Computed values

Compound & Symmetry & Functional & Remark & Energy relative to the P4/nbm structure [meV/atom] \\
\hline
HfZrO4 & Pban & SCAN & doubtful: it includes the strain energy of another functional's geometry & -21.39 \\